Calculated properties

compound  case  theory  remark  initial-state chemical shift of the O 1s binding energy from its mean in the defect-free film [eV]  O 1s binding energy shift in the initial-state approximation, relative to the same atom without the defect [eV]
InGaZnO4 in a low-density amorphous state at 4.75 g/cm³  O atom (bonded to 3 In and 1 Ga; 3.19 Å from the defect) at interstitial H (charge -1; as a hydroxyl; nearest metals In at 2.5 Å, Zn at 2.6 Å, In at 2.8 Å, Zn at 2.8 Å and Zn at 2.8 Å)  DFT (r2SCAN)  not checked against measurements; a learned potential made the glass; metals trap two of the electrons, and in HSE06 such forms are almost never as stable as charge +1; includes a lasting rearrangement of the glass; without the cell's charged background, about 0.2 eV higher per unit of positive charge; with the core hole its sign may differ  -0.16  0.14